Simulation summary

When Rb₂LiSc(BO₃)₂ [P3̄m1, #164] is calculated with HSE06 hybrid DFT, the volume is 12.4 Å³/atom. We ran r2SCAN+rVV10 on NaBiS₂ [Cccm, #66] and found that its net magnetic moment is 0.00 μB/atom. We ran r2SCAN+D4, at 0 K, by one route on BiSeBr [Pnma, #62] and found that its spontaneous polarisation is 0.0 μC/cm². We ran r2SCAN meta-GGA on LuSc₅Rh₄ [P4/mmm, #123] and found that its formation energy is -0.82 eV/atom. When IrCuBe2 [Fm-3m] is calculated with DFT (PBEsol), the logarithmic mean energy of the phonons that couple is 21.5 meV and the product of λ and the phonons' mean square energy is 369 meV². When NiAuSb₂ [P3̄m1, #164] is calculated with r2SCAN meta-GGA, the formation energy is -0.14 eV/atom. When AgH₂F₃ [Immm, #71] is calculated with r2SCAN+D4, averaged at 300 K, the mean hole mass is 2.36 mₑ. We ran r2SCAN meta-GGA on RbPd2Sb2 [C2/m] and found that its volume is 28.7 Å³/atom.